Calculated properties

| Crystal | Method | Remark | Reaction energy for separately adsorbed reactants and products [eV] |
|---|---|---|---|
| the reaction CH3CH* + O* → CH2CH* + OH* on Mo(111) | RPBE//rev-vdW-DF2 | not checked against measurements | 0.10 |